Simulation summary

r2SCAN+rVV10 predicts that a Si atom (in Cl2HSi; bonded to H and 2 Cl, and to N of the surface) of reacted SiHCl3 (split into Cl2HSi (on N and Si) and Cl (on Si)) on bare (0001) β-Si3N4 (0.67 nm⁻² coverage) (remark: the surface is metastable, as it has a lower form; other products may be lower) has a d(Si–H) of 1.45 Å, a shortest Si-Cl bond distance of 2.02 Å, a Si-Cl bond length (max) of 2.17 Å, an interatomic distance of the Si-N bond (adsorbate to substrate) of 1.70 Å and a Δz above the uppermost heavy atom of the adsorbate-free surface of 1.1 Å. HSE06 predicts that interstitial Be in diamond cubic Si (space group Fd-3m) (charge +1, spin 1/2, about D3d symmetry, nucleus: Si with 4 Si at 2.35 to 2.36 Å, 5.24 Å from the atom with the most spin, mean of 12 alike) (remark: the isotropic part lacks core polarization) has an eigenvalue of A(²⁹Si) closest to zero of -3.76 MHz, an intermediate-magnitude principal value of the ²⁹Si hyperfine tensor of -4.02 MHz and a largest-magnitude principal component of A(²⁹Si) of -5.81 MHz. PBEsol on HSE06 geometries predicts that Zr on C's site in C (space group Fd-3m) (charge -1, spin 1/2, about D2d symmetry, nucleus: C with 4 C at 1.51 to 1.54 Å, 5.07 Å from the atom with the most spin, mean of 8 alike) has an isotropic HFCC for ¹³C of 5.93 MHz, a ¹³C anisotropic hyperfine parameter b (A∥ = a + 2b) of 0.01 MHz and a spin-up minus spin-down electron count in the atom's Voronoi cell of 0.002 electrons. r2SCAN gives a freestanding 0.62 nm (111) film of nickel disilicide (space group Fm-3m) (6 atomic planes, both surfaces ending in Si 0.78 Å above the adjacent Ni plane as cut) (remark: magnetic here, unlike the bulk, perhaps spuriously; another spin state competes) a g(EF), electronic density of states per atom at the Fermi level of 0.445 states/(eV atom). HSE06 + a hydrogenic model with r2SCAN's band mass gives the point defect Ag_i in ordered Mg0.25Zn0.75Se (space group P-43m) (ordered alloy) (remark: a lower state may be missing; less sure for a partly filled d or f shell; the host's gap may be too narrow; this method missed its lab check) a (+/0) donor level above the valence band of 2.61 eV and a (+/0) donor level below the conduction band of 0.03 eV. LC-ωPBE-D3(BJ)/SMD//B3LYP-D4 predicts that the breaking of the Si-Ge bond in a cluster model of SiGe, SiH2(GeH3)-GeH3, by HF with H3O⁺ participation in the aqueous phase (3 additional explicit water molecules, 1 M preassociated etchant, alternative associative pathway, not the lowest path found) (remark: this method missed its lab check; rough, as a constrained structure stands in for a saddle; ωB97M-V's barriers for Ge and SiGe are far above those from measured etch rates) has an activation free energy at 25 °C (largest rise from the reactants or any earlier minimum) of 146.9 kJ/mol. r2SCAN predicts that Mg_Si–N_C in 4H-silicon carbide (space group P63mc) (most stable configuration of each charge state) (remark: not checked against measurements) has a lowest principal elastic dipole moment at charge +1 and EF = Ev (positive sign: defect expands the lattice) of -0.8 eV, a P2 (principal elastic dipole components ordered P1 ≤ P2 ≤ P3, positive = expansive), q = +1, EF = E_VBM of 5.3 eV and a maximum principal elastic dipole, charge +1, EF − E_VBM = 0 (positive for expansion) of 13.7 eV. r2SCAN+rVV10 gives a loss peak (mostly the O-H stretch of hydrogen-bonded OH bonded to Hf and In) in the infrared difference spectrum (after less before, reacting groups only, field normal to the surface, 20 cm-1 line width) of the step O-H* + O-HfCl3* → (O)2HfCl2* + HCl (earlier: HfCl4 binds at O-H and loses Cl as HCl) on amorphous InGaZnO4 with 6.9 OH/nm² (lateral cell size 1.2 nm²) (remark: such values missed their lab check in r2SCAN+rVV10; one small patch, and a learned potential made the glass; the product may have lower forms) a harmonic frequency ω of 3003 cm-1.